Computed values

At the r²SCAN ΔSCF on r²SCAN+rVV10 geometries level, a surface O atom (bonded to Hf, and to Si of the adsorbate; accepting an H bond from O; level with the adsorbate-free surface's top heavy atom) beside reacted SiMe2Cl2 (split into C2H6ClSi (on O) and Cl (on Hf)) on HfO2 (amorphous, 6.7 surface OH per nm²) (surface coverage 0.84 nm⁻²) (remark: its lab check passed, but had no case like this; one small patch, and a learned potential made the glass; other products may be lower) shows a BE(O 1s) relative to E_vac of the surface prior to adsorption (single-line experimental calibration) of 535.54 eV, a ΔEB(O 1s) relative to the substrate line of 1.19 eV, an initial-state contribution to the substrate-referenced oxygen 1s binding-energy shift of 0.36 eV and a final-state relaxation term in BE(O 1s) − BE(substrate O 1s) of 0.83 eV.
According to r²SCAN ΔSCF on r²SCAN+rVV10 geometries, a surface O atom (bonded to H and Si, and to Al of the adsorbate; level with the adsorbate-free surface's top heavy atom) beside the adsorbed product of the step O-AlMe(OiPr)* → O-AlHMe* + Me2C=O (earlier: AlMe2(OiPr) monomer binds at O-H and loses Me as CH4) on OH-terminated α-cristobalite SiO2(101) bearing 4.9 single Si–OH groups per square nanometer (surface coverage 0.61 nm⁻²) (remark: its lab check passed, but had no case like this; the product may have lower forms) has a BE(O 1s) relative to E_vac of the surface prior to adsorption (single-line experimental calibration) of 540.03 eV, a ΔEB(O 1s) relative to the substrate line of 2.05 eV, an initial-state contribution to the substrate-referenced oxygen 1s binding-energy shift of 1.69 eV and a final-state relaxation term in BE(O 1s) − BE(substrate O 1s) of 0.36 eV.